Calculated properties

[r2SCAN+rVV10] Ca2InSbP [P21/m]: volume-normalized absorption cross section of a small nanosphere in water (400–700 nm) = 21 μm²/μm³, volume-normalized absorption cross section of a small nanosphere in water (700–1350 nm) = 5.5 μm²/μm³
[r2SCAN] NbFeNiRu [Pmmm]: volume-normalized absorption cross section of a small nanosphere in water (400–700 nm) = 7.9 μm²/μm³, volume-normalized absorption cross section of a small nanosphere in water (700–1350 nm) = 2.8 μm²/μm³
[r2SCAN+U] CoCuK2F6 [P4/mmm]: volume-normalized absorption cross section of a small nanosphere in water (400–700 nm) = 4.3 μm²/μm³, volume-normalized absorption cross section of a small nanosphere in water (700–1350 nm) = 8.0 μm²/μm³
[r2SCAN] Ca2Pt3AuGa4 [P-4m2]: volume-normalized absorption cross section of a small nanosphere in water (400–700 nm) = 29 μm²/μm³, volume-normalized absorption cross section of a small nanosphere in water (700–1350 nm) = 3.7 μm²/μm³
[r2SCAN+rVV10] Bi5InSr2 [I4/mmm]: volume-normalized absorption cross section of a small nanosphere in water (400–700 nm) = 16 μm²/μm³, volume-normalized absorption cross section of a small nanosphere in water (700–1350 nm) = 2.6 μm²/μm³
[r2SCAN] Bi2Au3Pd4 [C2/m]: volume-normalized absorption cross section of a small nanosphere in water (400–700 nm) = 18 μm²/μm³, volume-normalized absorption cross section of a small nanosphere in water (700–1350 nm) = 5.3 μm²/μm³
[r2SCAN] Pt4Pd4Hf [I4/mmm]: volume-normalized absorption cross section of a small nanosphere in water (400–700 nm) = 14 μm²/μm³, volume-normalized absorption cross section of a small nanosphere in water (700–1350 nm) = 4.3 μm²/μm³
[r2SCAN] Sn2Sc2Ca2O [I4/mmm]: volume-normalized absorption cross section of a small nanosphere in water (400–700 nm) = 15 μm²/μm³, volume-normalized absorption cross section of a small nanosphere in water (700–1350 nm) = 5.6 μm²/μm³
[r2SCAN] Mo2Pd3Pt4 [C2/m]: volume-normalized absorption cross section of a small nanosphere in water (400–700 nm) = 6.2 μm²/μm³, volume-normalized absorption cross section of a small nanosphere in water (700–1350 nm) = 2.5 μm²/μm³
[r2SCAN+rVV10] La6GeSe5 [C2/m]: volume-normalized absorption cross section of a small nanosphere in water (400–700 nm) = 18 μm²/μm³, volume-normalized absorption cross section of a small nanosphere in water (700–1350 nm) = 22 μm²/μm³
[r2SCAN] Zr2Hf3Sc [P-62m]: volume-normalized absorption cross section of a small nanosphere in water (400–700 nm) = 12 μm²/μm³, volume-normalized absorption cross section of a small nanosphere in water (700–1350 nm) = 4.6 μm²/μm³
[r2SCAN] Al4Pt2LaSi [P4/nmm]: volume-normalized absorption cross section of a small nanosphere in water (400–700 nm) = 20 μm²/μm³, volume-normalized absorption cross section of a small nanosphere in water (700–1350 nm) = 7.6 μm²/μm³